Formula, Symmetry, Functional, Result
Ni3Li3IO8, R-3m, r2SCAN+U, electron effective mass m_n* (density of states) 0.69 m_0; conduction-band effective DOS at room temperature 1.4e+19 cm^-3; separation between the lowest conduction band and the next one of the same spin 0.82 eV; hole effective mass 7.6 m_0; density-of-states mass m_d* for holes 14 m_0; effective density of states in the valence band at room temperature 1.4e+21 cm^-3
SnHg3Te2F6, C2/m, r2SCAN+rVV10, electron effective mass m_n* (density of states) 0.75 m_0; conduction-band effective DOS at room temperature 1.6e+19 cm^-3; energy of the next conduction band above the lowest one 1.08 eV; hole effective mass 1.6 m_0; density-of-states mass m_d* for holes 2.9 m_0; effective density of states in the valence band at room temperature 1.2e+20 cm^-3
CdFe3C4O12, P1, r2SCAN+U, electron effective mass m_n* (density of states) 0.95 m_0; conduction-band effective DOS at room temperature 2.3e+19 cm^-3; separation between the lowest conduction band and the next one of the same spin 0.63 eV; separation between E_c↑ and E_c↓ 0.00 eV; density-of-states mass m_d* for holes 19 m_0; effective density of states in the valence band at room temperature 2.1e+21 cm^-3
potassium indium plutonium fluoride K2InPuF8, I-4m2, DFT (r2SCAN), electron effective mass m_n* (density of states) 18 m_0; conduction-band effective DOS at room temperature 1.9e+21 cm^-3; separation between the lowest conduction band and the next one of the same spin 0.02 eV; separation between E_c↑ and E_c↓ 0.06 eV; density-of-states mass m_d* for holes 25 m_0; effective density of states in the valence band at room temperature 3.2e+21 cm^-3
CsBeH3, C2/m, DFT (r2SCAN), electron effective mass m_n* (density of states) 2.1 m_0; conduction-band effective DOS at room temperature 7.7e+19 cm^-3; energy of the next conduction band above the lowest one 0.93 eV; hole effective mass 2.0 m_0; density-of-states mass m_d* for holes 3.2 m_0; effective density of states in the valence band at room temperature 1.4e+20 cm^-3
Co5Ba5O13Cl, C2/m, r2SCAN+U, electron effective mass m_n* (density of states) 5.9 m_0; conduction-band effective DOS at room temperature 3.6e+20 cm^-3; separation between the lowest conduction band and the next one of the same spin 0.00 eV; separation between E_c↑ and E_c↓ 0.29 eV; hole effective mass 19 m_0; density-of-states mass m_d* for holes 5.7 m_0
RaC2O4·H2O, C2/m, DFT (r2SCAN), electron effective mass m_n* (density of states) 2.6 m_0; conduction-band effective DOS at room temperature 1.1e+20 cm^-3; energy of the next conduction band above the lowest one 0.37 eV; hole effective mass 3.5 m_0; density-of-states mass m_d* for holes 8.6 m_0; effective density of states in the valence band at room temperature 6.3e+20 cm^-3
CdNO4H, P21/c, DFT (r2SCAN), electron effective mass m_n* (density of states) 1.7 m_0; conduction-band effective DOS at room temperature 5.4e+19 cm^-3; energy of the next conduction band above the lowest one 0.18 eV; hole effective mass 14 m_0; density-of-states mass m_d* for holes 24 m_0; effective density of states in the valence band at room temperature 2.9e+21 cm^-3